amorphous Ga-Zn oxide (Ga:Zn = 2:1), O atom (neighbours Ga at 1.86 Å (which has 4 O), Ga at 1.87 Å (4 O), Ga at 1.92 Å (4 O); 3.98 Å from the defect) at an O vacancy holding one H (charge +1; as H on metal; the missing O was bonded to 2 Ga and 1 Zn; nearest metals Ga at 1.7 Å, Zn at 2.0 Å, Ga at 2.5 Å, Zn at 2.9 Å and Ga at 3.1 Å) by HSE06 ΔSCF on r²SCAN geometries (remark: not checked against measurements; a learned potential made the glass; includes a lasting rearrangement of the glass; without the cell's charged background, about 0.2 eV higher per unit of positive charge) => O 1s BE shift vs. mean O BE of the defect-free film 0.47 eV